First-principles data

Crystal, Symmetry, System, Method, Remark, Result
triclinic ScAl₅As₅Se, P1, -, AM05, -, density of states within about 0.4 eV of the Fermi energy 0.207 states/eV per atom
CsCuAs, C2/m, "neutral Cu-on-As antisite, 36-atom cell, from the pure elements", HSE, doubtful: it includes the strain energy of another functional's geometry, formation energy E_f 1.74 eV
Hg3Zn2SeTe4, Imm2, "neutral Hg vacancy (site 2 of 3), 30-atom cell, from the pure elements", PBEsol+D3(BJ), doubtful: it includes the strain energy of another functional's geometry, formation energy E_f 2.40 eV
monoclinic Ni₃AgSn₃ intermetallic, Cm, "(010) facet, slab thickness = 10.2 Å", GGA-PBEsol, -, density of states within about 0.2 eV of the Fermi energy 0.670 states/eV per atom
tetragonal Ti₄Rh₅Al intermetallic, P4/mmm, "(101) facet, slab thickness = 8.6 Å", MACE-MPA-0 (machine-learned potential), -, γ_surf 2.19 J m⁻²
monoclinic rubidium antimonide (RbSb), P2₁/c, "point defect Si_{Sb} (8-fold site), sublattice concentration 1/16", HSE, -, lattice constant a 7.488 Å; unit-cell parameter b 7.170 Å; lattice constant c 13.94 Å; average bond length at the dopant site (2 nearest neighbors) 2.635 Å; lattice volume change on a per-atom basis -0.950 %
RhPtSi, F-43m, "Zn substituting for Pt, 1 in 8", HSE, -, density of states within about 0.4 eV of the Fermi energy 0.208 states/eV per atom
orthorhombic Mg₂Cu₅Ga₄ intermetallic, Fmmm, -, HSE, -, density of states within about 0.4 eV of the Fermi energy 0.218 states/eV per atom
monoclinic ordered MoP₀.₇₅As₁.₂₅, Cm, -, r²SCAN, -, lattice constant a 8.868 Å; unit-cell parameter b 3.264 Å; lattice constant c 13.39 Å
monoclinic zirconium zinc oxide (Zr₄ZnO₂), P2₁/m, "neutral point defect Znᵢ, relative to the pure elements, supercell of 28 atoms", PET-OMat-S (machine-learned potential), -, formation energy E_f 3.38 eV
trigonal AuCuSn₂ intermetallic, P3̄m1, "(101̄0) facet, slab thickness = 11.0 Å", HSEsol, -, computed bandgap energy 0.00 eV
orthorhombic ordered Ti₄Sn₀.₅Ge₀.₅N₂O, Imm2, -, HSE, -, average volume per atom 11.5 Å³/atom
IrAsTe, P213, "(001) surface, 12.3 Å film", HISS, -, electron affinity (EA) 4.36 eV
monoclinic Lu₂Ge₂O₇, C2/m, "(110) facet, slab thickness = 5.4 Å", vdW-DF2, -, IP 6.86 eV
monoclinic magnesium manganese sulfide (Mg₅MnS₆), C2/m, "point defect Fe_{Mn}, sublattice concentration 1/4", GGA-PBEsol, -, computed E_gap (HOMO-LUMO) 0.058 eV
tetragonal HfGeO₄, I4₁/amd, "neutral point defect Hᵢ, relative to the pure elements, supercell of 36 atoms", r2SCAN+rVV10, -, formation energy E_f 2.20 eV
tetragonal Sc₂ZrIr₉ intermetallic, P4/mmm, -, GGA-PBEsol, -, density of states within about 0.4 eV of the Fermi energy 0.882 states/eV per atom
Al2GeSe, I-42d, "I substituting for Se, 1 in 10", HSE, -, computed largest Eg near the Fermi energy 1.621 eV; computed E_gap (HOMO-LUMO) 0.000 eV
tetragonal strontium copper arsenide (SrCu₂As₂), P4/nmm, "(100) facet, slab thickness = 4.2 Å", HSE12s, -, density of states within about 0.2 eV of the Fermi energy 0.329 states/eV per atom
monoclinic tantalum tungsten sulfide (TaW₂S₆), Cm, "2D sheet, layer number N = 1", rVV10, -, density of states within about 0.2 eV of the Fermi energy 0.331 states/eV per atom
pyrite-type MgSe₂, -, "point defect I_{Se}, sublattice concentration 1/16", r²SCAN, -, ΔE_sub 0.88 eV
Mn2Co3Ni3, P4mm, "Cu substituting for Co (next to 4 Co, 4 Mn and 4 Ni), 16.7% Cu", PBEsol+DMFT, -, highest long-lived on-site d-electron moment in the paramagnetic (PM) phase 2.972 μB; maximum equal-time d-shell moment 3.290 μB
Sc2AgAl2, P4/mbm, -, HSEsol, -, density of states within about 0.4 eV of the Fermi energy 0.530 states/eV per atom
orthorhombic cesium oxide (CsO), Cmce, "(110) facet, slab thickness = 10.6 Å", GGA-PBEsol, -, γ_surf 0.21 J m⁻²